* a 3-atom Rh cluster on α-cristobalite SiO2(101) with 4.9 F per nm², lowest form found, unreacted with the surface: PBEsol (remark: the same calculation in r2SCAN+rVV10 missed its lab check; rests on an intact structure that is metastable against reacting with the surface; the flat form isn't level) energy per atom relative to the bulk metal 3.79 eV, per-atom atomization energy of the supported cluster, to free atoms and the bare surface 2.89 eV
* Co_3 on Si(111):CH₃, one CH₃ per outermost Si atom, lowest form found, unreacted with the surface: rev-vdW-DF2 (remark: the same calculation in r2SCAN+rVV10 missed its lab check; may include a change of the surface itself; an atom lies within the surface; the flat form isn't level) energy per atom relative to the bulk metal 1.43 eV, per-atom atomization energy of the supported cluster, to free atoms and the bare surface 3.74 eV
* Al2 cluster on defective freestanding 1L-MoS₂, with 1 of every 16 top-face S atoms missing, lowest form found, unreacted with the surface: PBEsol (remark: the same calculation in r2SCAN+rVV10 missed its lab check; the flat form isn't level) energy per atom relative to the bulk metal 0.55 eV, per-atom atomization energy of the supported cluster, to free atoms and the bare surface 3.26 eV
* 3-atom Cu cluster on TiN(111), with a full layer of O in the places of the next N, and H on one O in three, lowest form found, unreacted with the surface: PBEsol (remark: the same calculation in r2SCAN+rVV10 missed its lab check; an idealized termination) energy per atom relative to the bulk metal 1.80 eV, per-atom atomization energy of the supported cluster, to free atoms and the bare surface 2.28 eV